When a slab cut parallel to the (11-20) plane of TiBaF6 (about 7 Å thick, with Br for the outermost F) is calculated with LDA, the ionization potential is 7.37 eV.

When the (11-20) facet of BiCdKCl6 (P312) (3.5 Å film) is calculated with AM05, the ionization potential is 6.70 eV.

We ran r2SCAN+D3(BJ) on a two-dimensional structure of YHBrI (R3m) (1 layer) (remark: doubtful) and found that its ionization potential is 6.57 eV.

We ran r2SCAN on the (110) surface of Ca2Ti2SnO8 (C2/m) (10.5 Å film) and found that its ionization potential is 6.38 eV.